PET-OMat-S (machine-learned potential) run on Pb3 Se3 Sn1 Te1 (P4mm, no. 99) (remark: doubtful: it includes the strain energy of another functional's geometry) finished: formation energy per atom = -0.49 eV atom⁻¹
GGA-PBEsol run on GeSi13 (Cm), -4.5% biaxial strain in the (001) plane finished: unit-cell parameter a = 12.20 Å, b lattice parameter = 3.683 Å, lattice parameter c = 11.94 Å, mass per unit volume = 2.725 g/cc, average nearest-neighbor distance = 2.296 Å, min. Ge–1NN distance = 2.332 Å